First-principles data

Q: What does rev-vdW-DF2 give for atomic O adsorbed on Mo(110) precovered with 1.7 PhEt per nm² (1.75 nm² cell, PhEt: ethylbenzene) (remark: the search may have missed a lower arrangement of the layer)?
A: The d(O_ads–Mo_surf), shortest is 2.06 Å.